Simulation summary

compound & space group & system & theory & result \\
\hline
BaAu2SiTe3Se & P1 & +0.8% uniaxial strain along [100] & DFT (PBEsol) & lowest optical phonon at the zone centre (negative if imaginary) 22.22 cm⁻¹ \\
magnesium mercury telluride (MgHgTe2) & P-4m2, no. 115 & - & HISS & energy of mixing from HgTe and MgTe in the F-43m structure 8.079 meV/atom \\
intermetallic Al2Co & P4/mmm, no. 123 & - & HISS & density of states within about 0.4 eV of the Fermi level 0.237 states/eV per atom; highest zone-centre vibration of the computed cell 429.8 cm⁻¹ \\
TaWGeSi3 & Cm, no. 8 & - & PET-OMAD-S (machine-learned potential) & volume 14 Å³/atom \\
tetragonal zirconium dioxide & - & ε_[001] = +1%, uniaxial & DFT (PBEsol) & energy relative to the unstrained cell 0.977 meV/atom; uniaxial stress, positive in tension 2.780 GPa \\
HgCd3STe3 & R3m, no. 160 & - & PET-OMAD-S (machine-learned potential) & lowest optical phonon at the zone centre (negative if imaginary) 19.02 cm⁻¹; mean lattice thermal conductivity at 300 K 0.801 W/(m K); lattice thermal conductivity across the c axis at 300 K 0.965 W/(m K); lattice thermal conductivity along the c axis at 300 K 0.475 W/(m K); mean lattice thermal conductivity at 300 K with a single isotope of each element 0.805 W/(m K) \\
indium gallium arsenide (InGa2As3) & Imm2, no. 44 & - & DFT (PBEsol) & volume 24 Å³/atom \\
Nb10SnPb & C2/m & - & DFT (PBEsol) & density of states within about 0.4 eV of the Fermi level 0.827 states/eV per atom \\
C54 TiGe2 & Fddd & -2% biaxial strain in the (100) plane & DFT (LDA) & lowest optical phonon at the zone centre (negative if imaginary) 89.94 cm⁻¹ \\
intermetallic W4Al3 & I4/mmm, no. 139 & - & DFT (PBEsol) & volume 15 Å³/atom \\
beryllium cadmium zinc sulfide (BeCdZn2S4) & R3m, no. 160 & +1.5% equibiaxial strain in (0001) & DFT (r2SCAN) & volume 20 Å³/atom \\
AlB2-type MgB2 & P6/mmm & - & hybrid DFT (HSE06) & density of states within about 0.4 eV of the Fermi level 0.191 states/eV per atom \\